Computed values

crystal  space group  case  method  theoretical width of the largest electronic gap close to E_F [eV]  theoretical HOMO-LUMO energy gap ΔE_HL [eV]
MgCdZn2S4  I-42m  Cu substituting for Zn, 1 in 8  DFT-r2SCAN  2.198  0.000